First-principles data

Q: What does PBEsol give for tetragonal SrBaRhO$_4$ (No. 107) (ε$_{biax}$ = -1.2% in the (001) plane) (remark: doubtful)?
A: The net moment is 0.12 μB/atom.

Task: estimate the PBE result for monoclinic IrCo$_2$ (No. 15) ((001) biaxial strain, ε$_∥$ = -2.25%, ε$_⊥$ = 0) (remark: doubtful).
Answer: net moment 0.99 μB/atom

Q: What does PBE give for orthorhombic CrAs?
A: The net moment is 1.22 μB/atom.
Experimentally, CrAs (zincblende, F-43m) has a saturation moment per atom of 1.5 μB (film, 300 K, epitaxial on GaAs(001), field in plane, SQUID magnetometry).

Q: What does PBE give for monoclinic Zr$_4$Mo$_5$Fe$_3$ (No. 12) (uniaxial strain ε = -1% along [010])?
A: The net moment is 0.35 μB/atom.

Q: What does r²SCAN give for triclinic Ni$_5$CdO$_8$ (No. 1)?
A: The net moment is 0.14 μB/atom.

Task: estimate the r²SCAN result for Mo3ReS8 (P-6m2).
Answer: net moment 0.07 μB/atom

Task: estimate the PBE+U result for spinel MnFe$_2$O$_4$ (No. 227).
Answer: net moment 0.71 μB/atom
Measurements on MnFe2O4 (Fd-3m) find a saturation moment per atom of 0.65 μB (spinel, about 80% normal spinel).

Task: estimate the rev-vdW-DF2 result for rhombohedral MnSnCl$_6$ (No. 146) (ε$_{biax}$ = +2% in the (0001) plane).
Answer: net moment 0.62 μB/atom